Calculated properties

r²SCAN predicts that a Ga atom (bonded to 5 O; to 4 O without the defect; 3.28 Å from the defect) at an O vacancy (charge +2; the missing O was bonded to 2 Ga and 1 Zn; nearest metals Zn at 1.6 Å, Ga at 2.3 Å, Ga at 2.3 Å, Ga at 2.6 Å and Ga at 3.2 Å) in amorphous InGaZnO$_4$ (a-InGaZnO$_4$) (remark: not checked against measurements; a learned potential made the glass; without the cell's charged background, about 0.2 eV higher per unit of positive charge; with the core hole its sign may differ) has an initial-state chemical shift of the Ga 1s binding energy from its mean in the defect-free film of 0.09 eV and a Ga 1s binding energy shift in the initial-state approximation, relative to the same atom without the defect of 0.04 eV.